- AlRe2 in #139, Al_i: GGA-PBEsol (remark: not checked against measurements) E_f,eff (300 °C, stoichiometric composition) 7.42 eV
- the Pd vacancy on Pd/Si-terminated Fe2P-type Pd2Si(11-21), top atoms shifted to the lowest form found in the cut's own cell: GGA-PBEsol (remark: not checked against measurements; the crystal distorts easily, so it may depend on the cell) E_f,eff (300 °C, stoichiometric bulk reference) 0.71 eV
- Lu vacancy on Al/Lu-terminated C15 Al2Lu(110), lowest-energy termination, no surface reconstruction: GGA-PBEsol (remark: not checked against measurements; this ideal face wouldn't be stable in equilibrium) E_f,eff (300 °C, stoichiometric bulk reference) 0.54 eV
- MoAl5 in #167, V_Al: GGA-PBEsol (remark: the same calculation in r2SCAN missed its lab check on diffusion in compounds) E_f,eff (300 °C, stoichiometric composition) 0.90 eV
- Sc adatom on Al/Sc-terminated C15 Al2Sc(110), lowest-energy termination, no surface reconstruction: r2SCAN meta-GGA (remark: not checked against measurements; its lowest form is Sc on Al's site plus Al adatom; uses lower magnetic states in which it wasn't relaxed; this ideal face wouldn't be stable in equilibrium) E_f,eff (300 °C, stoichiometric bulk reference) 0.59 eV
- Al3Os2 in #139, Al_i: RPBE (remark: not checked against measurements; uses lower magnetic states in which it wasn't relaxed) E_f,eff (300 °C, stoichiometric composition) 4.80 eV
- NiSi2 (nickel disilicide) in #225, V_Si: RPBE (remark: the same calculation in r2SCAN missed its lab check on diffusion in compounds; which defect holds an off-stoichiometry is unsure) E_f,eff (300 °C, stoichiometric composition) 0.66 eV
- CaAl4 in #139, V_Ca: r2SCAN meta-GGA (remark: this method missed its lab check on diffusion in compounds) E_f,eff (300 °C, stoichiometric composition) 0.64 eV